Computed values

[r2SCAN meta-GGA] Nb4FeGe3 [I4/mcm]: magnetization M = 0.35 μB per atom